First-principles data

inverse spinel CuFe2O4 (space group Imma) was studied in HSE06, where its calculated bandgap energy equals 2.61 eV.

Experiment gives CdGeAs2 (I-42d) a band gap of 0.53 eV (0 K). Within G₀W₀@r²SCAN, chalcopyrite cadmium germanium diarsenide (on the r2SCAN+rVV10 structure) is found to have a calculated bandgap energy of 0.42 eV.

Experimentally, FeP4 (P21/c) has a band gap of 0.32 eV (monoclinic, 300 K, thermal gap, twice the resistivity activation energy, resistivity vs temperature). Within HSE06, alpha-iron tetraphosphide (on the r2SCAN structure) is found to have a calculated bandgap energy of 2.04 eV.

As measured, CsGdTe3Zn (Cmcm) has a band gap of 2.12 eV (orthorhombic, approximate). Within PBEsol, CsGdTe₃Zn (space group Cmcm, orthorhombic) is found to have a calculated bandgap energy of 0.93 eV.